DFT results

a-SiO2 with a surface OH coverage of 4.1 per nm², MoCl5 adsorbed on a full inhibitor layer of pivalic acid (bound by tBuCOOH + OH* → C5H9O2* + H2O; 2.8 per nm²), 1.45 nm² supercell, gas pressure 10 Pa by transition-state theory on HSE06-D3(BJ)//r2SCAN+rVV10 (remark: not checked against measurements; one patch of a glass that a learned potential made; the slab has a lower form; with estimated vibrations) → log10(θ) at adsorption-desorption equilibrium for the intact molecule, 400 °C, reactions ignored -6.7
pristine Ru(0001), (cyclopentadienyl)tris(dimethylamido)hafnium adsorbed on a full inhibitor layer of 1,2,4-triazole (bound by triazole → C2H3N3*; 3.8 per nm²), less one molecule per cell,, 1.57 nm² supercell, gas pressure 10 Pa by transition-state theory on r2SCAN+rVV10 (remark: not checked against measurements; with estimated vibrations) → log10(θ) at adsorption-desorption equilibrium for the intact molecule, 250 °C, reactions ignored -3.2
pristine W(110), methoxo(methyl)bis(methylcyclopentadienyl)hafnium adsorbed on a full inhibitor layer of (dimethylamino)trimethylsilane (bound by SiMe3(NMe2) → SiC5H14N* + ½ H2; 2.0 per nm²), 1.48 nm² supercell, gas pressure 10 Pa by transition-state theory on r2SCAN+rVV10 (remark: not checked against measurements; with estimated vibrations) → log10(θ) at adsorption-desorption equilibrium for the intact molecule, 250 °C, reactions ignored -9.9